Computed values

rhombohedral F1 Li4 N1 (R-3m, rhombohedral); DD-RSH-CAM; computed minimum direct band gap: 2.790 eV
tetragonal ordered Mg₀.₅Cd₀.₅S (P-4m2, tetragonal); LAK; computed minimum direct band gap: 2.879 eV